Simulation summary

| Formula | Case | Method | Remark | C_Q(¹⁷O) [MHz] |
|---|---|---|---|---|
| amorphous InGaZnO₄ (a-InGaZnO₄) | O atom (bonded to 2 In and 1 Ga; 3.14 Å from the defect) at interstitial H (charge -1; as H on metal; nearest metals In at 1.9 Å, In at 2.2 Å, Ga at 2.6 Å, Ga at 2.6 Å and Zn at 2.8 Å) | LAK on r²SCAN geometries | such values missed their lab check; a learned potential made the glass; usually not the lowest form at this charge | 5.02 |